{"compound": "wz-GaN with a cation-site Y concentration of 33.3%", "system": "(0001) epitaxial film, biaxial strain of +1%, alloy modelled by one Ga32Y16N48 SQS, spatially uniform P reversal passing through hexagonal BN-like layers", "method": "r2SCAN+rVV10", "half the switched polarization along c [μC cm⁻²]": 100.7, "anion switching displacement relative to the cations (mean) [angstrom]": 1.099, "effective charge of an anion over its travel [e]": -3.06}
{"compound": "wz-Al0.67Sc0.33N with a cation-site Ga concentration of 8.33%", "system": "(0001) epitaxial film, biaxial strain of +2%, alloy modelled by one Al28Sc16Ga4N48 SQS, spatially uniform P reversal passing through hexagonal BN-like layers", "method": "r2SCAN", "half the switched polarization along c [μC cm⁻²]": 98.3}
{"compound": "wz-Al0.75Sc0.25N with a cation-site B concentration of 8.33%", "system": "(0001) epitaxial film, biaxial strain of -1%, alloy modelled by one Al32Sc12B4N48 SQS, spatially uniform P reversal passing through hexagonal BN-like layers", "method": "PBEsol", "half the switched polarization along c [μC cm⁻²]": 123.6}
{"compound": "wz-Ga0.75Sc0.25N with a cation-site Y concentration of 2.08%", "system": "fully relaxed, one Ga35Sc12YN48 SQS, uniform switching through the layered hexagonal (P6_3/mmc) structure", "method": "PBEsol", "half the switched polarization along c [μC cm⁻²]": 119.9}
{"compound": "polar Pca2₁ orthorhombic ZrO2", "system": "(001) orientation, -3% biaxial strain, uniform P reversal, SA pathway (O across the cation planes) via Pbcm", "method": "LDA", "remark": "not checked against measurements", "half the switched polarization along c [μC cm⁻²]": 65.4}
{"compound": "wz-GaN with a cation-site Y concentration of 16.7%", "system": "(0001) epitaxial film, biaxial strain of -2%, alloy modelled by one Ga40Y8N48 SQS, spatially uniform P reversal passing through hexagonal BN-like layers", "method": "r2SCAN", "half the switched polarization along c [μC cm⁻²]": 129.5}
{"compound": "wz-GaN with a cation-site Sc concentration of 50%", "system": "(0001) epitaxial film, biaxial strain of -2%, alloy modelled by one Ga24Sc24N48 SQS, spatially uniform P reversal passing through hexagonal BN-like layers", "method": "PBEsol", "half the switched polarization along c [μC cm⁻²]": 115.0}
{"compound": "wz-GaN with a cation-site B concentration of 8.33%", "system": "(0001) epitaxial film, biaxial strain of +3%, alloy modelled by one Ga44B4N48 SQS, spatially uniform P reversal passing through hexagonal BN-like layers", "method": "PBEsol", "half the switched polarization along c [μC cm⁻²]": 127.4}
{"compound": "wz-GaN with a cation-site Sc concentration of 33.3%", "system": "(0001) epitaxial film, biaxial strain of -3%, alloy modelled by one Ga32Sc16N48 SQS, spatially uniform P reversal passing through hexagonal BN-like layers", "method": "LDA", "half the switched polarization along c [μC cm⁻²]": 134.2}
{"compound": "polar Pca2₁ orthorhombic HfO2", "system": "coherent (nucleation-free) switching with polar-spacer role reversal, (101) film, +2% biaxial strain", "method": "r2SCAN", "remark": "not checked against measurements", "half the switched polarization along c [μC cm⁻²]": 46.5}
{"compound": "wz-GaN with a cation-site Sc concentration of 41.7%", "system": "(0001) epitaxial film, biaxial strain of 0%, alloy modelled by one Ga28Sc20N48 SQS, spatially uniform P reversal passing through hexagonal BN-like layers", "method": "PBEsol", "half the switched polarization along c [μC cm⁻²]": 111.7}
{"compound": "wz-GaN with a cation-site Y concentration of 8.33%", "system": "(0001) epitaxial film, biaxial strain of +3%, alloy modelled by one Ga44Y4N48 SQS, spatially uniform P reversal passing through hexagonal BN-like layers", "method": "LDA", "half the switched polarization along c [μC cm⁻²]": 117.0}
{"compound": "wz-AlN with a cation-site Sc concentration of 4.17%", "system": "fully relaxed, one Al46Sc2N48 SQS, uniform switching through the layered hexagonal (P6_3/mmc) structure", "method": "LDA", "half the switched polarization along c [μC cm⁻²]": 133.4}
{"compound": "wz-GaN with a cation-site Sc concentration of 16.7%", "system": "(0001) epitaxial film, biaxial strain of +1%, alloy modelled by one Ga40Sc8N48 SQS, spatially uniform P reversal passing through hexagonal BN-like layers", "method": "PBEsol", "half the switched polarization along c [μC cm⁻²]": 121.8}
{"compound": "wz-GaN with a cation-site B concentration of 4.17%", "system": "(0001) epitaxial film, biaxial strain of +2%, alloy modelled by one Ga46B2N48 SQS, spatially uniform P reversal passing through hexagonal BN-like layers", "method": "r2SCAN+rVV10", "half the switched polarization along c [μC cm⁻²]": 129.2, "anion switching displacement relative to the cations (mean) [angstrom]": 1.209, "effective charge of an anion over its travel [e]": -3.03}
{"compound": "wz-GaN with a cation-site B concentration of 25%", "system": "fully relaxed, one Ga36B12N48 SQS, uniform switching through the layered hexagonal (P6_3/mmc) structure", "method": "LDA", "half the switched polarization along c [μC cm⁻²]": 147.9}
{"compound": "wz-Al0.75Sc0.25N with a cation-site Ga concentration of 16.7%", "system": "(0001) epitaxial film, biaxial strain of +1%, alloy modelled by one Al28Sc12Ga8N48 SQS, spatially uniform P reversal passing through hexagonal BN-like layers", "method": "r2SCAN", "half the switched polarization along c [μC cm⁻²]": 113.7}
{"compound": "wz-AlN with a cation-site Gd concentration of 33.3%", "system": "(0001) epitaxial film, biaxial strain of -2%, alloy modelled by one Al32Gd16N48 SQS, spatially uniform P reversal passing through hexagonal BN-like layers", "method": "LDA", "half the switched polarization along c [μC cm⁻²]": 120.3}
{"compound": "wz-GaN with a cation-site Gd concentration of 8.33%", "system": "fully relaxed, one Ga44Gd4N48 SQS, uniform switching through the layered hexagonal (P6_3/mmc) structure", "method": "r2SCAN+rVV10", "half the switched polarization along c [μC cm⁻²]": 127.2, "anion switching displacement relative to the cations (mean) [angstrom]": 1.261, "effective charge of an anion over its travel [e]": -2.98}
{"compound": "O-deficient orthorhombic Pca2_1 Hf0.75Zr0.25O2 with uncompensated vacancies on 3.12% of the O sites", "system": "at zero stress, one Hf24Zr8O62 SQS realization, spatially uniform switching, roles of polar and spacer layers exchanged", "method": "r2SCAN+rVV10", "remark": "not checked against measurements; an electronic state is unsure", "half the switched polarization along c [μC cm⁻²]": 54.4}
{"compound": "wz-GaN with a cation-site Y concentration of 25%", "system": "fully relaxed, one Ga36Y12N48 SQS, uniform switching through the layered hexagonal (P6_3/mmc) structure", "method": "LDA", "half the switched polarization along c [μC cm⁻²]": 115.0}
{"compound": "w-AlN with 41.7% Sc on the cation sublattice, ordered as complete columns parallel to c", "system": "stress-free conditions, Al28Sc20N48 computational cell, concerted polarization reversal of the whole cell via the layered hexagonal geometry", "method": "r2SCAN", "half the switched polarization along c [μC cm⁻²]": 101.9}
{"compound": "wurtzite-type GaN containing O at 6.25% of anion sites and charge-balancing cation vacancies at 2.08% of cation sites", "system": "stress-free conditions, Ga47N45O3 computational cell, concerted polarization reversal of the whole cell via the layered hexagonal geometry", "method": "r2SCAN+rVV10", "half the switched polarization along c [μC cm⁻²]": 130.0, "anion switching displacement relative to the cations (mean) [angstrom]": 1.270, "effective charge of an anion over its travel [e]": -2.89}
{"compound": "wz-Al0.67Sc0.33N with a cation-site Y concentration of 8.33%", "system": "(0001) epitaxial film, biaxial strain of +3%, alloy modelled by one Al28Sc16Y4N48 SQS, spatially uniform P reversal passing through hexagonal BN-like layers", "method": "LDA", "half the switched polarization along c [μC cm⁻²]": 67.8}
{"compound": "hexagonal wurtzite AlN", "system": "film orientation (0001), biaxial strain +1%, switching path: uniform, via layered hexagonal", "method": "LDA", "half the switched polarization along c [μC cm⁻²]": 131.0}
{"compound": "wz-AlN with a cation-site B concentration of 25%", "system": "fully relaxed, one Al36B12N48 SQS, uniform switching through the layered hexagonal (P6_3/mmc) structure", "method": "LDA", "half the switched polarization along c [μC cm⁻²]": 146.5}
{"compound": "wz-GaN with a cation-site B concentration of 6.25%", "system": "fully relaxed, one Ga45B3N48 SQS, uniform switching through the layered hexagonal (P6_3/mmc) structure", "method": "r2SCAN+rVV10", "half the switched polarization along c [μC cm⁻²]": 137.6, "anion switching displacement relative to the cations (mean) [angstrom]": 1.262, "effective charge of an anion over its travel [e]": -2.97}
{"compound": "wurtzite Al0.83Sc0.17N with Ga on 8.33% of the cation sites", "system": "stress-free, one quasi-random Al36Sc8Ga4N48 cell, uniform polarization reversal through the layered hexagonal structure", "method": "PBEsol", "half the switched polarization along c [μC cm⁻²]": 123.3}
{"compound": "polar orthorhombic (space group No. 29) ZrO2 with Al on 6.25% of cation sites, compensating V_O on 1.56% and uncompensated V_O on 1.56% of O sites", "system": "zero pressure, single Zr30Al2O62 SQS realization, uniform (no nucleation or domain walls) switching through the tetragonal phase", "method": "r2SCAN+rVV10", "remark": "not checked against measurements", "half the switched polarization along c [μC cm⁻²]": 48.5}
{"compound": "wz-AlN with a cation-site Sc concentration of 16.7%", "system": "(0001) epitaxial film, biaxial strain of -1%, alloy modelled by one Al40Sc8N48 SQS, spatially uniform P reversal passing through hexagonal BN-like layers", "method": "PBEsol", "half the switched polarization along c [μC cm⁻²]": 128.0}
{"compound": "Y-doped ferroelectric ZrO2 (Pca21, 6.25% cation substitution, 1.56% of O sites vacant for charge compensation) with dopants filling adjacent (001) cation planes one after another", "system": "stress-free conditions, Zr30Y2O63 computational cell, concerted polarization reversal of the whole cell via the tetragonal state", "method": "r2SCAN", "half the switched polarization along c [μC cm⁻²]": 43.3}
{"compound": "wz-Al0.75Sc0.25N with a cation-site Y concentration of 12.5%", "system": "fully relaxed, one Al30Sc12Y6N48 SQS, uniform switching through the layered hexagonal (P6_3/mmc) structure", "method": "LDA", "half the switched polarization along c [μC cm⁻²]": 101.4}